Simulation summary

rVV10 gives Mo$_{3}$S$_{4}$Te$_{2}$ (Cm) a computed band gap of 0.62 eV.